Calculated properties

Q: What does r2SCAN with semicore states give for an In atom (bonded to 5 O at 2.03 to 2.29 Å) in non-crystalline In-Zn oxide of metal composition In:Zn = 5:1 (pristine, quenched model 3) (remark: such values missed their lab check, which had only other elements; a learned potential made the glass)?
A: The quadrupole coupling C_Q of ¹¹⁵In is -433 MHz.

Task: estimate the HSE06 on r2SCAN geometries result for an In atom (bonded to 5 O; 3.21 Å from the defect) at interstitial H (charge -1; as H on metal; nearest metals In at 1.9 Å, In at 1.9 Å, Ga at 2.3 Å, In at 3.2 Å and Ga at 3.3 Å) in non-crystalline In-Ga oxide of metal composition In:Ga = 2:1 (remark: such values missed their lab check, which had only other elements; a learned potential made the glass; usually not the lowest form at this charge).
Answer: quadrupole coupling C_Q of ¹¹⁵In 207 MHz

Task: estimate the r2SCAN with semicore states result for an In atom (bonded to 5 O at 2.10 to 2.21 Å) in non-crystalline In-Ga oxide of metal composition In:Ga = 1:2 (pristine, quenched model 8) (remark: such values missed their lab check, which had only other elements; a learned potential made the glass).
Answer: quadrupole coupling C_Q of ¹¹⁵In -217 MHz

Task: estimate the LAK on r2SCAN geometries result for an In atom (bonded to 6 O; to 5 O without the defect; 2.48 Å from the defect) at interstitial H (charge -1; as a hydroxyl; nearest metals Ga at 2.4 Å, In at 2.5 Å, In at 2.6 Å, Ga at 2.9 Å and In at 3.1 Å) in amorphous In-Ga-Zn oxide (In:Ga:Zn = 3:1:1) (remark: such values missed their lab check, which had only other elements; a learned potential made the glass; it may ionize in a larger cell; metals trap two of the electrons, and in HSE06 such forms are almost never as stable as charge +1; includes a lasting rearrangement of the glass).
Answer: quadrupole coupling C_Q of ¹¹⁵In -99 MHz

Task: estimate the LAK on r2SCAN geometries result for an In atom (bonded to 5 O at 2.06 to 2.27 Å) in amorphous InGaZnO4 (cooled at 3 K/ps) (defect-free, quenched sample 6) (remark: such values missed their lab check, which had only other elements; a learned potential made the glass).
Answer: quadrupole coupling C_Q of ¹¹⁵In -227 MHz

Q: What does r2SCAN with semicore states give for an In atom (bonded to 6 O at 2.12 to 2.27 Å) in amorphous In-Ga-Zn oxide (In:Ga:Zn = 10:1:1) (defect-free, quenched sample 6) (remark: such values missed their lab check, which had only other elements; a learned potential made the glass)?
A: The quadrupole coupling C_Q of ¹¹⁵In is 207 MHz.

Q: What does r2SCAN with semicore states give for an In atom (bonded to 6 O at 2.07 to 2.62 Å) in amorphous InGaZnO_x (In/Ga/Zn molar ratio 3/2/1) (pristine, quenched model 3) (remark: such values missed their lab check, which had only other elements; a learned potential made the glass)?
A: The quadrupole coupling C_Q of ¹¹⁵In is 225 MHz.

Task: estimate the r²SCAN result for an In atom (bonded to 6 O; 3.78 Å from the defect) at interstitial H (charge +1; as a hydroxyl; nearest metals In at 2.4 Å, Ga at 2.4 Å, Ga at 2.5 Å, In at 2.6 Å and In at 3.8 Å) in non-crystalline In-Ga oxide of metal composition In:Ga = 1:1 (remark: such values missed their lab check, which had only other elements; a learned potential made the glass).
Answer: quadrupole coupling C_Q of ¹¹⁵In -231 MHz and field-gradient asymmetry η 0.19

Task: estimate the r²SCAN result for an In atom (bonded to 6 O; 3.06 Å from the defect) at interstitial H (charge +1; as a hydroxyl; nearest metals Ga at 2.4 Å, In at 2.6 Å, In at 2.7 Å, In at 2.8 Å and In at 3.1 Å) in non-crystalline In-Ga oxide of metal composition In:Ga = 3:1 (remark: such values missed their lab check, which had only other elements; a learned potential made the glass).
Answer: quadrupole coupling C_Q of ¹¹⁵In 132 MHz and field-gradient asymmetry η 0.35

Q: What does r²SCAN give for an In atom (bonded to 6 O; 3.77 Å from the defect) at an O vacancy with one H 2.1 Å away (charge -1; as H on metal; the missing O was bonded to 3 In; the metals nearest to the vacant site are In at 1.6 Å, In at 1.8 Å, In at 2.1 Å, In at 3.6 Å and In at 3.8 Å) in In2O3 in the amorphous state (remark: such values missed their lab check, which had only other elements; a learned potential made the glass; it may ionize in a larger cell; metals trap two of the electrons, and in HSE06 such forms are almost never as stable as charge +1)?
A: The quadrupole coupling C_Q of ¹¹⁵In is 149 MHz and the field-gradient asymmetry η is 0.55.

Task: estimate the r²SCAN result for an In atom (bonded to 5 O; 2.79 Å from the defect) at an O vacancy (charge +2; the missing O was bonded to 3 In; nearest metals In at 2.3 Å, In at 2.7 Å, In at 2.8 Å, Zn at 2.9 Å and Zn at 3.0 Å) in non-crystalline In-Zn oxide of metal composition In:Zn = 2:1 (remark: such values missed their lab check, which had only other elements; a learned potential made the glass; includes a lasting rearrangement of the glass).
Answer: quadrupole coupling C_Q of ¹¹⁵In 221 MHz and field-gradient asymmetry η 0.88

Task: estimate the r2SCAN with semicore states result for an In atom (bonded to 6 O at 2.09 to 2.30 Å) in amorphous InGaZnO_x (In/Ga/Zn molar ratio 2/3/1) (pristine, quenched model 5) (remark: such values missed their lab check, which had only other elements; a learned potential made the glass; the sign means little, as η is near 1).
Answer: quadrupole coupling C_Q of ¹¹⁵In -122 MHz

Task: estimate the r²SCAN result for an In atom (bonded to 6 O; to 5 O without the defect; 3.60 Å from the defect) at interstitial H (charge -1; as H on metal; nearest metals Zn at 1.7 Å, In at 1.9 Å, In at 3.1 Å, Zn at 3.2 Å and In at 3.2 Å) in amorphous InGaZnO_x (In/Ga/Zn molar ratio 4/1/1) (remark: such values missed their lab check, which had only other elements; a learned potential made the glass; usually not the lowest form at this charge).
Answer: quadrupole coupling C_Q of ¹¹⁵In -196 MHz and field-gradient asymmetry η 0.70